DFT results

threefold-coordinated C atom (Si_3≡C•) near the interface of SiO2 on polar 4H-SiC faces, 0.8 Å into the 4H-SiC from interface 2, the C face, (000-1), of 4H-SiC against SiO2, total charge +1, reaction: C-H → bare C + H on a nearby anion by HSE06 (remark: one path at one site in one model; the products have a lower arrangement; this method missed its lab check) -> reverse barrier 0.57 eV
bare anatase TiO2(001), etch step Cl2(g) → Cl (on 1 O and 1 Ti) + Cl (on 1 Ti), with the surface's Ti-O parted (Cl2 breaking its Cl-Cl bond), 1.28 nm² cell by r2SCAN+rVV10 (remark: not checked against measurements; a higher saddle may lie on the way; a lower path may exist; the saddle covers only a later part of the step; the saddle covers only part of the step; the surface is metastable, as it has a lower form) -> reverse barrier 0.33 eV
a Si dangling bond (backed by three Si) near the interface of SiO2 on Si(001), 0.7 Å into the Si from interface 2, total charge 0, reaction: Si-H → bare Si + H in a nearby bond by HSE06 (remark: one path at one site in one model; the products have a lower arrangement; this method missed its lab check) -> reverse barrier 0.31 eV, reaction energy (final less initial state) 2.01 eV
wurtzite ZnO(0001) with a bridging hydroxyl coverage of 5.6 OH/nm², reaction O-SnMe3* + H2O → O-SnMe2(OH)* + CH4 (co-reactant's ligand exchange; following O-H* + SnMe4 → O-SnMe3* + CH4; the grafted Sn is bonded to one O of the surface), 1.08 nm² surface cell by rev-vdW-DF2//r2SCAN+rVV10 (remark: r2SCAN+rVV10 missed its lab check on barriers; a higher saddle may lie on the way; the barrier may be largely the molecule's release from another site; the polar slab has an unscreened field; the saddle covers only a later part of the step; the saddle covers only part of the step) -> reverse barrier (from the adsorbed products) 1.35 eV
a Si dangling bond (backed by three O) near the interface of SiO2 on Si0.75Ge0.25(110) strained to Si, 4.3 Å into the amorphous SiO2 from interface 2, total charge 0, reaction: Si-H + HF → Si-F + H2 by HSE06 (remark: one path at one site in one model; the products have a lower arrangement; not checked against measurements) -> reverse barrier 2.45 eV, reaction energy (final less initial state) -0.74 eV
α-cristobalite SiO2(101) with 4.9 single silanols per nm², reaction OH* + CF3COOH → O2CCF3* + H2O (surface group's replacement), 1.63 nm² cell by ωB97M-V//r2SCAN+rVV10 (remark: not checked against measurements; a higher saddle may lie on the way; the saddle covers only a later part of the step; the saddle covers only part of the step) -> reverse barrier (from the adsorbed products) 0.63 eV
near-interface Ga dangling bond with three N back-bonds at SiO2/GaN(1-100), 0.7 Å into the GaN from interface 2, total charge 0, reaction: Ga• + H2O → Ga-OH + H by HISS (remark: one path at one site in one model; the end was held apart, and is no minimum; a doubtful saddle; no saddle lies above both ends; not checked against measurements) -> reverse barrier 0.00 eV
β-Si3N4(0001) with surface group densities of 6.0 nm⁻² for NH2 and 6.0 nm⁻² for NH, etch step (*N)2(*NH)Hf(NH2) + HCl(g) → (*N)2(*NH)HfCl + NH3(g) (HCl replacing NH2; Hf in place of the reacting Si atom; the site also has a dative bond to *NH), 1.50 nm² surface cell by HSE06-D3(BJ)//r2SCAN+rVV10 (remark: r2SCAN+rVV10 missed its lab check on barriers; a barrierless path may exist; a higher saddle may lie on the way; the saddle covers only a later part of the step; the saddle covers only part of the step; the saddle may be that of another motion) -> reverse barrier (from the adsorbed products) 0.31 eV
H-covered Si(110) with one adatom bound to each topmost Si, etch step (*Si)Si(OH)3 + H2O2(g) → *Si(OH) + Si(OH)4(g) (H2O2 breaking the last Si-Si back bond; once the site has reacted with 2 H2O), 1.25 nm² surface cell by r2SCAN+rVV10 (remark: this method missed its lab check on barriers; a lower path may exist; may include the relief of strain in an etched pit) -> reverse barrier (from the adsorbed products) 7.81 eV
amorphous Si2N2O terminated with 1.7 NH2, 3.4 OH and 3.4 NH groups per nm², etch step (*N)(*O)2Si(NH2) + HF(g) + NH3(g) → (*N)(*O)2SiF + NH3(g) + NH3(g) (HF replacing NH2, with NH3 as the proton's relay), at the Si atom initially bonded to two O (1.63, 1.64 Å) and two N (1.71, 1.72 Å), 1.71 Å bond cleaved, 1.18 nm² surface cell by HSE06-D3(BJ)//r2SCAN+rVV10 (remark: r2SCAN+rVV10 missed its lab check on barriers; a higher saddle may lie on the way; its edge-sharing tetrahedra may be unusually reactive; one patch of a glass that a learned potential made; one site of one small amorphous model; the saddle covers only a later part of the step; the saddle covers only part of the step; the saddle may be that of another motion; the surface is metastable, as it has a lower form) -> reverse barrier (from the adsorbed products) 1.01 eV
a regular O atom near the interface of HfO2 on Si(001), 0.0 Å into the Si from interface 1, the upper (001) face of Si against HfO2, total charge +1, reaction: H in a bond of the channel → H on the interface's O by HISS (remark: one path at one site in one model; an end point may not be fully relaxed; the products have a lower arrangement; not checked against measurements) -> reverse barrier 0.92 eV
clean monoclinic ZrO2(001) surface, etch step *OH + *OH → *O + H2O(g) (H2O forming from OH and a neighbouring OH; once the site has reacted with 2 HCl), 1.07 nm² surface cell by r2SCAN+rVV10 (remark: not checked against measurements; the initial surface may have a lower form; the product is barely a minimum; the surface is metastable, as it has a lower form) -> reverse barrier (from the adsorbed products) 0.01 eV
MgO (100) surface, no adsorbates, ligand transfer O* + PCl3 → O-PCl2* + Cl*, which hands Cl to a top Mg atom (originally bonded to 5 O), 1.41 nm² surface cell by r2SCAN+rVV10 (remark: not checked against measurements; a higher saddle may lie on the way; the saddle covers only a later part of the step; the saddle covers only part of the step; the saddle may be that of another motion) -> reverse barrier 0.06 eV
hydroxylated monoclinic HfO2(-111), with 2.3 terminal OH and 2.3 bridging OH per nm², reaction O-H* + SiPh(OMe)3 → O-SiPh(OMe)2* + MeOH (first ligand exchange), 1.31 nm² cell by ωB97M-V//r2SCAN+rVV10 (remark: r2SCAN+rVV10 missed its lab check on barriers; a higher saddle may lie on the way; the saddle covers only a later part of the step; the saddle covers only part of the step) -> reverse barrier (from the adsorbed products) 1.64 eV